Calculations on magnesium germanium nitride (MgGeN2) (P3m1, #156) with PET-OMat-S (machine-learned potential) yield a V/N of 12.3 Å^3/atom.

Calculations on the (111) surface of L12 TaCo3 (Pm-3m) (10.4 Å film) with GGA-PBEsol yield a density of states within about 0.2 eV of the Fermi energy of 1.386 states/eV per atom.

Calculations on Al substituting for Si (site 2 of 2) in TiSiO4 (P2) (1 in 6) with GGA-PBEsol yield a total magnetization of the cell of 1 μ_B and a maximum site-projected spin moment of 0.125 μ_B.

Calculations on InGa2As2Bi(11-20) (P3m1, #156) (6.4 Å thin film) with GGA-PBE yield an average nearest-neighbour interatomic distance of 2.597 angstrom, a slab thickness d between the centres of the outermost atoms of 5.436 angstrom and a shortest interatomic distance d_min of 2.489 angstrom.

Calculations on a sheet of MoSeTe (R3m) (3 layers) with HSE06@PBE (remark: doubtful) yield an electron affinity χ of 5.00 eV.

Calculations on a thin film exposing the (001) face of tricobalt tetraselenide (Co3Se4) (roughly 11 Å in thickness, outermost Se sites occupied by S) with HSEsol yield a calculated band gap of 0.00 eV.

Calculations on tungsten digermanide (WGe2) (I4/mmm, #139) with r²SCAN yield a density of states within about 0.4 eV of the Fermi energy of 0.225 states/eV per atom.

With WC, we obtain for FeCo2Ni(1 0 0) (I-4m2, #119) (7.0 Å thin film) a density of states within about 0.2 eV of the Fermi energy of 1.093 states/eV per atom, a DOS spin polarization near EF of -69.78 % and a maximum site-projected spin moment of 2.981 μ_B.

Calculations on ordered Mg0.5Hg0.5Se(11-20) (R3m, #160) (4.3 Å thin film) with r²SCAN yield a VBM depth below vacuum of 6.13 eV.

With PBE+D3(BJ), we obtain for a neutral Te monovacancy (VTe) (site 4 of 6) in BiSb3Te6 (Cm, #8) (30-atom supercell) an average outward movement of the atoms coordinating the defect site of -0.208 angstrom and a maximum atomic displacement in the host lattice of 0.276 angstrom.

With GGA-PBE, we obtain for MoW2O9 (Cmmm, #65) a V/N of 15.3 Å^3/atom.

With GGA-PBEsol, we obtain for AlBP2 (C2/m, #12) a cell parameter a of 11.87 angstrom, a cell length b of 3.420 angstrom, a length of lattice vector c of 6.207 angstrom, a density of 2.662 g/cm^3, an average nearest-neighbour interatomic distance of 2.008 angstrom and an interaxial angle β in the conventional cell of 99.02 °.

Calculations on 1T-HfSe2 (P-3m1) with PBE+D3(BJ) yield a V/N of 24.2 Å^3/atom.

With PET-OMat-S (machine-learned potential), we obtain for a two-dimensional crystal of boron nitride (BN) (Fmm2, #42) (1L) (remark: doubtful: it includes the strain energy of another functional's geometry) a heat of formation of -1.33 eV/atom.

Calculations on the (100) surface of FeCo4 (C2/m) (7.1 Å film) with GGA-PBEsol yield an E_vac − EF of 4.69 eV.

With GGA-PBE, we obtain for Pd3BiSbSe2 (C2/m, #12) a heat of formation of -0.37 eV/atom.

With PBE+D3(BJ), we obtain for a two-dimensional crystal of antimony phosphate (SbPO4) (P2_1/m, #11) (2-layer) a calculated band gap of 4.07 eV.

Calculations on La2YLuO6 (Pm) with HSE06 yield a calculated maximum gap around the Fermi energy of 5.481 eV and a calculated energy separation between the highest filled and lowest empty states of 5.481 eV.

Calculations on a sheet of Sn3ZnO4 (Pmm2) (1 layer) with PBE+D3(BJ) yield a cleavage energy Ecl of 0.40 J/m^2.

Calculations on Bi2TeSe (R-3m) with PET-OMat-S (machine-learned potential) yield an incompressibility of 47 GPa.

With PBEsol+U, we obtain for a substitutional Sn impurity at the Sb site (SnSb) (site 2 of 2) in Sb2FeGaO6 (R3, #146) (1/6 substitution) a total magnetization of the cell of 14 μ_B and a maximum site-projected spin moment of 4.158 μ_B.

Calculations on Se substituting for S in CuS2 (Pa-3) (1 in 16) with r²SCAN yield a density of states within about 0.4 eV of the Fermi energy of 0.477 states/eV per atom.

Calculations on the (0001) surface of Lu (P63/mmc) (16.1 Å film) with r²SCAN+SOC yield a density of states within about 0.2 eV of the Fermi energy of 1.949 states/eV per atom.

With r²SCAN, we obtain for a neutral Co monovacancy (VCo) in Fe3Co2Ni (Cmmm, #65) (relative to the pure elements, supercell of 24 atoms) (remark: doubtful: it includes the strain energy of another functional's geometry) a formation enthalpy of 1.85 eV.